a 3-atom Co cluster on Si(111), with one CH3 on each top Si atom, lowest form found, unreacted with the surface; r2SCAN+rVV10 (remark: this method missed its lab check; may include a change of the surface itself; an atom lies within the surface; the lowest form lies wholly beneath the top layer; the flat form isn't level); binding energy per atom relative to isolated adatoms (positive = bound) 0.37 eV; reaction energy for cluster(N) → cluster(N−1) + isolated adatom, all adsorbed 0.76 eV; average binding energy per atom of the supported cluster, free-atom reference (positive = bound) 3.64 eV
a 4-atom Pd cluster on α-cristobalite SiO2(101) with 2.4 OSiMe3 and 2.4 OH per nm², lowest form found, unreacted with the surface; HSE06+D3(BJ)//r2SCAN+rVV10 (remark: the same calculation in r2SCAN+rVV10 missed its lab check; may include a change of the surface itself; an atom lies within the surface; rests on an intact structure that is metastable against reacting with the surface); binding energy per atom relative to isolated adatoms (positive = bound) 0.46 eV; fragmentation energy into adsorbed clusters of 2 and 2 atoms 1.36 eV